First-principles data

pristine Cu(111) compared to a-SiO2 with a surface OH density of 4.1 per nm², initial uptake of dichlorobis(cyclopentadienyl)hafnium after the inhibitor (dimethylamino)trimethylsilane (100 Pa; a layer with a one-molecule gap in each cell wherever it stays), precursor pressure of 10 Pa by transition-state theory on rev-vdW-DF2//r²SCAN+rVV10 (no better than guessing on published processes) (remark: this method missed its lab check on sticking probabilities; first steps on ideal surfaces, not a film's selectivity; one patch of a glass that a learned potential made; the limits are for a further step that takes 1 s or no time; the reference surface relaxed to a lower form; the slab has a lower form; this approach missed its lab check on selectivity; uptake on Cu(111) may be too high; uptake on SiO2 may be too high) -> lower limit of log10 r_uptake(Cu(111)) − log10 r_uptake(SiO2) at 150 °C 5.1, lower limit of log10 r_uptake(Cu(111)) − log10 r_uptake(SiO2) at 250 °C 2.8, upper limit of log10 of the uptake rate on Cu(111) over that on SiO2 at 150 °C 12.1, upper limit of log10 of the uptake rate on Cu(111) over that on SiO2 at 250 °C 9.9